compound  functional  remark  exchange rate per path with a surface atom at 25 °C [s⁻¹]  exchange rate per path with a surface atom at 100 °C [s⁻¹]  exchange rate per path with a surface atom at 250 °C [s⁻¹]  exchange rate per path with a surface atom at 400 °C [s⁻¹]
single Cu atom adsorbed on a pseudomorphic Pd bilayer on Mo(110)  transition-state theory on RPBE with r2SCAN+rVV10's prefactor  not checked against measurements; the adatom is partly embedded, or the surface buckles under it; probably depends on the cell's size; the added element's arrangement is assumed; the prefactor is assumed, and may be tenfold off  0.00014  0.27  1600  190000
isolated Co adatom on Cu(100) under 3% biaxial tensile strain  transition-state theory on r2SCAN+rVV10  not checked against measurements; the prefactor is assumed, and may be tenfold off  100  13000  3.6e+06  7.9e+07
single adatom of Ru on W(110) with one quarter of its top-layer sites taken by Ge  transition-state theory on RPBE with r2SCAN+rVV10's prefactor  not checked against measurements; the added element's arrangement is assumed; the prefactor is assumed, and may be tenfold off  3.5e+08  2e+09  1.4e+10  4.3e+10
single adatom of Mo on Ta(110) with one quarter of its top-layer sites taken by Cu  transition-state theory on RPBE with r2SCAN+rVV10's prefactor  not checked against measurements; the added element's arrangement is assumed; the prefactor is assumed, and may be tenfold off  120  16000  4.5e+06  1e+08
isolated Co adatom on Co(10-10)  transition-state theory on r2SCAN+rVV10 with RPBE's prefactor  this method missed its lab check on barriers; the prefactor is assumed, and may be tenfold off  6.2e-05  0.15  1100  150000